DFT results

DFT-LDA gives Co₄Pt₄Ni(100) [No. 139] (slab thickness = 7.9 Å) an E_vac − EF of 5.3 eV. DFT-LDA gives Sc₅RhAu₄(110) [No. 123] (slab thickness = 9.4 Å) an E_vac − EF of 3.4 eV. GGA-PBEsol predicts that P incorporated on the Se sublattice (P_Se) (next to 2 Mo and 1 Zr) in a sheet of ZrMoSe₄ (1 out of 24) (remark: doubtful: a missing or small moment may come from starting with too little spin, or none) has an E_vac − EF of 5.4 eV. HSE predicts that the (100) surface of Ni2AuIn2 [P4/mbm] (10.3 Å film) has an E_vac − EF of 4.1 eV. N12 gives TiTaMoCo(110) [No. 216] (slab thickness = 6.5 Å) an E_vac − EF of 4.2 eV. HSE gives RuIn₃(100) [No. 136] (slab thickness = 10.5 Å) an E_vac − EF of 4.0 eV. HSE gives PdCu(101̄0) [No. 166] (slab thickness = 9.3 Å) an E_vac − EF of 4.8 eV. r²SCAN+D3(BJ)-ATM predicts that Sr₅O₄(100) [No. 87] (slab thickness = 8.2 Å) (remark: doubtful) has an E_vac − EF of 1.7 eV. GGA-PBEsol gives a (001) film of Cu2Al (about 11 Å thick) (remark: doubtful) an E_vac − EF of 4.5 eV. r²SCAN+SOC predicts that the (10-10) surface of NbMoSi [P-62m] (17.9 Å film) has an E_vac − EF of 4.3 eV. HSE predicts that the (11-20) surface of Ti4CP2N [P-3m1] (4.7 Å film) has an E_vac − EF of 4.1 eV. HSE12s predicts that a (110) film of Pt₈Pd (approximately 12 Å thick, {100} in cubic notation) has an E_vac − EF of 5.8 eV.